When B on C's site next to Cl on C's site in 4H-SiC (P63mc) (4H polytype, charge -1, spin 1/2, on the hexagonal site of C and the quasi-cubic site of C, about C1 symmetry, nucleus: Si with 4 C at 1.89 to 1.90 Å and 1 Si at 2.65 Å, 2.65 Å from the atom with the most spin) is calculated with DD-PBE0 on HSE06 geometries (remark: the isotropic part lacks core polarization), the isotropic ²⁹Si hyperfine coupling a is -23.9 MHz and the axial ²⁹Si hyperfine coupling b (A∥ = a + 2b) is -1.19 MHz.